beta-Ga$_2$O$_3$, Mg-Si pair (Mg$_\text{Ga}$–Si$_\text{Ga}$), charge +1, spin 1/2, on the Ga site with 4 O at a mean 1.84 Å and the Ga site with 6 O at a mean 2.00 Å, about C1 symmetry, nucleus: Ga with 4 O at 1.83 to 1.87 Å, 4.36 Å from the atom with the most spin by r2SCAN on HSE06 geometries -> integrated spin magnetization in the atom's Voronoi volume 0.001 electrons
zircon-type ZrSiO$_4$, H-H pair (H$_\text{i}$–H$_\text{i}$), charge +1, spin 1/2, about C1 symmetry, nucleus: Si with 4 O at 1.60 to 1.69 Å, 3.87 Å from the atom with the most spin by PBEsol on HSE06 geometries (remark: this charge is never the stable one) -> integrated spin magnetization in the atom's Voronoi volume 0.001 electrons
zinc-blende GaAs (F-43m), Se on As's site next to a vacancy of Ga, charge 0, spin 1, about Cs symmetry, nucleus: Ga with 4 As at 2.44 to 2.47 Å, 2.44 Å from the atom with the most spin, mean of 2 alike by hybrid DFT (HSE06) (remark: the ground state is unsure) -> integrated spin magnetization in the atom's Voronoi volume 0.012 electrons, PAW-sphere s spin population of the atom -0.003 electrons, N$_p$↑ − N$_p$↓ in the atom's PAW sphere 0.003 electrons, d-projected spin magnetization within the atom's PAW sphere 0.007 electrons
diamond-cubic Ge, Ru on a lattice site, at the measured lattice, charge -1, spin 1/2, about C3v symmetry, nucleus: Ge with 4 Ge at 2.44 to 2.45 Å, 7.94 Å from the atom with the most spin, mean of 3 alike by r2SCAN on HSE06 geometries (remark: sensitive to the k-mesh) -> integrated spin magnetization in the atom's Voronoi volume 0.012 electrons
zinc-blende Si$_{0.5}$Ge$_{0.5}$ (F$\bar{4}$3m, #216), Sn-H pair (Sn$_\text{Ge}$–H$_\text{i}$), an ordered alloy, charge 0, spin 1/2, about C3v symmetry, nucleus: Si with 4 Ge at 2.40 to 2.41 Å and 1 H at 2.53 Å, 5.93 Å from the atom with the most spin, mean of 3 alike by hybrid DFT (HSE06) (remark: this charge is never the stable one; sensitive to the k-mesh) -> integrated spin magnetization in the atom's Voronoi volume 0.022 electrons, N$_p$↑ − N$_p$↓ in the atom's PAW sphere 0.010 electrons
4H-SiC, Rh interstitial, 4H polytype, charge +2, spin 1/2, about Cs symmetry, nucleus: Si with 4 C at 1.86 to 1.88 Å, 4.05 Å from the atom with the most spin by PBEsol on HSE06 geometries -> integrated spin magnetization in the atom's Voronoi volume 0.036 electrons
cubic InP (F$\bar{4}$3m, #216), In on the P site, charge +1, spin 3/2, about Td symmetry, nucleus: P with 4 In at 2.54 to 2.56 Å, 4.24 Å from the atom with the most spin, mean of 12 alike by hybrid DFT (HSE06) -> integrated spin magnetization in the atom's Voronoi volume 0.063 electrons, PAW-sphere s spin population of the atom 0.004 electrons, N$_p$↑ − N$_p$↓ in the atom's PAW sphere 0.033 electrons, d-projected spin magnetization within the atom's PAW sphere 0.001 electrons
ferroelectric orthorhombic HfO$_2$, Si-Ta pair (Si$_\text{Hf}$–Ta$_\text{Hf}$), charge -2, spin 1/2, about C1 symmetry, nucleus: Ta with 7 O at 1.99 to 2.34 Å, part of the defect and with the most spin by DD-PBE0 on HSE06 geometries (remark: the electron may be partly the host's own) -> integrated spin magnetization in the atom's Voronoi volume 0.708 electrons